formula & space group & method & mean atomic volume [Å^3/atom] \\
\hline
orthorhombic Rb₂AgCl₃ & Pnma, No. 62 & r²SCAN+rVV10 & 29.6 \\
rhombohedral Tb₇RhBr₁₂ & R3̄, No. 148 & r²SCAN+rVV10 & 30.9 \\
Na3RhCl6 & P-31c & r2SCAN meta-GGA & 24.0 \\
SrMo2O2(P2O7)2 & P21/c & r²SCAN+U & 12.8 \\
hexagonal ScZrN & P6̄m2, No. 187 & r2SCAN meta-GGA & 15.9 \\
monoclinic MgBe₂Te₃ & Cc, No. 9 & r²SCAN+rVV10 & 25.7 \\
tetragonal strontium hexafluoroaurate(V) (SrAu₂F₁₂) & P4̄m2, No. 115 & r²SCAN+rVV10 & 16.0 \\
monoclinic MgAlO(PO₄) & P2₁/c, No. 14 & r2SCAN meta-GGA & 12.1 \\
M-europium tantalate & - & r2SCAN meta-GGA & 12.7 \\
monoclinic AgB₄O₆F & C2, No. 5 & r2SCAN meta-GGA & 11.5 \\
rhombohedral GaSiSe & R3̄m, No. 166 & r²SCAN+rVV10 & 23.2 \\
trigonal HfZrN & P3m1, No. 156 & r2SCAN meta-GGA & 15.9 \\